First-principles data

Ag8Au2Sn (C2/m) / DFT-r2SCAN / interband imaginary permittivity ε″ at 3 eV: 4.8 / interband imaginary permittivity ε″ at 5 eV: 3.8
CaSc (P4/nmm) / DFT-r2SCAN / orbital-resolved DOS at E<sub>F</sub> for Ca 3d (eV⁻¹ per Ca atom): 0.50 / orbital-resolved DOS at E<sub>F</sub> for Sc 3d (eV⁻¹ per Sc atom): 0.82
TiMn5Al4 (P4/mmm) / DFT-r2SCAN / interband imaginary permittivity ε″ at 0.5 eV: 53 / interband imaginary permittivity ε″ at 0.75 eV: 27 / interband imaginary permittivity ε″ at 1 eV: 19 / interband imaginary permittivity ε″ at 1.25 eV: 20 / interband imaginary permittivity ε″ at 1.5 eV: 18 / interband imaginary permittivity ε″ at 2 eV: 19
GeSeS (Pmm2) / r²SCAN+rVV10 / EFG tensor eigenvalue V<sub>zz</sub> for Ge: -0.52 ×10²¹ V/m² / Ge-site field-gradient asymmetry parameter: 0.45 / Ge NQCC (absolute value): 2.49 MHz / highest nuclear quadrupole resonance frequency of germanium: 0.408 MHz / EFG tensor eigenvalue V<sub>zz</sub> for Se: -49.2 ×10²¹ V/m² / Se-site field-gradient asymmetry parameter: 0.33
BaZnGa<sub>3</sub> (I4mm) / DFT-r2SCAN / average atomic basin volume of barium from Bader analysis: 26.0 Å³ / average atomic basin volume of zinc from Bader analysis: 19.2 Å³ / average atomic basin volume of gallium from Bader analysis: 21.7 Å³
Sr<sub>3</sub>LaMn<sub>4</sub>O<sub>12</sub> (P-42m) / r²SCAN+U / E<sub>form</sub>: -2.67 eV per atom
Ta<sub>2</sub>MoO<sub>6</sub> (P4<sub>2</sub>/mnm) / r²SCAN+U shifted to the HSE06 gap / refractive index perpendicular to the c axis at 589 nm: 2.54 / real part of the refractive index for E ∥ c at 589 nm: 3.65
LaNiPdSbAs (P4/nmm) / DFT-r2SCAN / interband imaginary permittivity ε″ at 3 eV: 12 / interband imaginary permittivity ε″ at 5 eV: 8.0
Li2CaNpF8 (C2) / r²SCAN+U / E<sub>form</sub>: -3.80 eV per atom
BaMg6Ag2 (P4/mmm) / DFT-r2SCAN / average Bader charge of Ba: 1.22 e / average Bader charge of Mg: 0.45 e / average Bader charge of Ag: -1.97 e
MnCoNi<sub>2</sub> (I4/mmm) / DFT-r2SCAN / E<sub>form</sub>: -0.09 eV per atom
O3-NaScO2 (R-3m) / DFT-r2SCAN / elastic stiffness constant C<sub>11</sub>: 288 GPa / elastic stiffness constant C<sub>12</sub>: 72.1 GPa / elastic stiffness constant C<sub>13</sub>: 41.2 GPa / elastic stiffness constant C<sub>33</sub>: 182 GPa / elastic stiffness constant C<sub>44</sub>: 55.2 GPa / elastic stiffness constant C<sub>14</sub>: -1.4 GPa